Computed values

| Formula | Space group | System | Theory | VBM depth below vacuum [eV] |
|---|---|---|---|---|
| SSeSi | P2_1/c | isolated sheet, 2 layers thick | rVV10 | 6.2 |